Simulation summary

With DFT (r2SCAN), we obtain for the V_Mo–Br complex in Mo$_3$Si [Pm-3n] (bromine with 6 Mo and 3 Si in its coordination shell) a vibrational energy ħω of Br in the fixed host (lowest of three modes) of 14 meV, a vibrational energy ħω of Br in the fixed host (middle of three modes) of 25 meV and a vibrational energy ħω of Br in the fixed host (highest of three modes) of 29 meV.